First-principles data

formula	symmetry	system	functional	result
WMoN2	Pmm2	+1.5% [010] uniaxial strain	PBEsol	V/N 10.1 Å3/atom
NbZr2TiO8	I-4	-	WC	V/N 10.8 Å3/atom
CsAg3O2	P-3m1	+1.6% (0001) biaxial strain	PBE	lattice parameter a 5.894 Å; cell length c 5.621 Å; mass density 4.797 g/cm^3; mean distance to the closest neighbouring atom 2.365 Å; shortest Cs nearest-neighbour distance 3.762 Å; maximum first-shell bond length around cesium 4.072 Å
GaAl3Se6	Cm	-	LDA	harmonic mean of the directional hole effective masses 0.845 m_0
W2MoC3	P-6m2	-	r²SCAN	V/N 10.4 Å3/atom
LaBiAl2O6	I-42m	-1% [001] uniaxial strain	LAK	electron effective mass m* 0.32 m_0
ZnGeTi2O6	R3	-2% (0001) biaxial strain	r²SCAN	lattice parameter a 5.037 Å; cell length c 15.07 Å; mass density 4.960 g/cm^3; mean distance to the closest neighbouring atom 1.911 Å; shortest O nearest-neighbour distance 1.857 Å; maximum first-shell bond length around oxygen 2.031 Å
Cd2HfTiO6	R3	-	PBEsol	calculated minimum direct band gap 2.303 eV